Calculated properties

r²SCAN gives tetragonal YMg2Si2 (space group I4/mmm) a wavelength at the reflectance minimum of 410 nm and a reflectance R(λ_dip) of 42 %.